Computed values

Task: estimate the PBEsol+SOC result for TaWGe2Si2 (space group C2/m).
Answer: N(E) within ~0.2 eV of EF 0.263 states/eV per atom

Q: What does r²SCAN give for hexagonal Ti2RuMoN4 (space group P-6m2)?
A: The N(E) within ~0.2 eV of EF is 0.545 states/eV per atom.

Q: What does AM05 give for tetragonal LaAgN (space group P4/nmm)?
A: The N(E) within ~0.2 eV of EF is 0.217 states/eV per atom.

Q: What does PBEsol give for TiRu3Al2 (space group Cmmm)?
A: The N(E) within ~0.2 eV of EF is 0.736 states/eV per atom, the Hill shear modulus is 107.2 GPa, the VRH Young's modulus is 277.6 GPa, the direction-averaged Drude plasma frequency is 5.211 eV, the bulk resistivity × MFP, directional mean is 9.177 10⁻¹⁶ Ω m² and the ν_VRH is 0.294.